Calculated properties

rigid-ion Morse (force field) predicts that the (001) surface of titanium(IV) oxide (space group Pnma) (18.0 Å film) (remark: doubtful) has a surface energy of 0.76 J/m². Experiment gives TiO2 (rutile, P42/mnm) a mean surface energy of 2.2 J/m² (anhydrous surface). LDA predicts that the (110) surface of alpha-SnS (space group Pnma) (3.8 Å film) (remark: doubtful: it includes the strain energy of another functional's geometry) has a surface energy of 0.40 J/m². PET-OMat-S+D3(BJ) (machine-learned potential) predicts that the (11-20) surface of InAlSe3 (space group R3c) (10.0 Å film) has a surface energy of 0.47 J/m². MEAM (force field) gives the (0001) surface of Co2Ni (space group P-3m1) (6.0 Å film) a surface energy of 1.73 J/m². r²SCAN gives the (110) surface of Pt2AgZn (space group P4/mmm) (4.0 Å film) (remark: doubtful: it includes the strain energy of another functional's geometry) a surface energy of 1.67 J/m². PBEsol predicts that the (11-20) surface of VNbC2 (space group P-6m2) (9.1 Å film) has a surface energy of 3.19 J/m². optB88-vdW predicts that the (11-20) surface of ferroelectric LiNbO3 (space group R3c) (7.7 Å film) (remark: doubtful: it includes the strain energy of another functional's geometry) has a surface energy of 1.39 J/m². PET-OMat-S (machine-learned potential) predicts that the (110) surface of Fe2PtPd (space group Pmmm) (8.7 Å film) has a surface energy of 1.70 J/m². PBEsol predicts that the (001) surface of AlN (space group Fm-3m) (16.2 Å film) has a surface energy of 1.55 J/m². PBEsol predicts that the (010) surface of Fe3CoPtNi (space group Amm2) (7.4 Å film) (remark: doubtful: it includes the strain energy of another functional's geometry) has a surface energy of 2.61 J/m². r²SCAN gives the (110) surface of chalcopyrite magnesium germanium diarsenide (10.6 Å film) (remark: doubtful: it includes the strain energy of another functional's geometry) a surface energy of 0.69 J/m². PBE predicts that the (110) surface of fcc gold (13.2 Å film) has a surface energy of 0.94 J/m². Experiment gives Au (fcc, Fm-3m) a mean surface energy of 1.4 J/m² (solid surface tension). MEAM (force field) gives the (110) surface of TiCo (space group Pm-3m) (6.2 Å film) a surface energy of 2.86 J/m². PBEsol predicts that the (11-20) surface of ZnGeN2 (space group P3m1) (8.0 Å film) (remark: doubtful: it includes the strain energy of another functional's geometry) has a surface energy of 1.24 J/m². PBE gives the (110) surface of zinc-blende copper monochloride (5.7 Å film) a surface energy of -0.07 J/m². PBE gives the (10-11) surface of alpha-Ga2O3 (space group R-3c) (4.2 Å film) a surface energy of 1.15 J/m².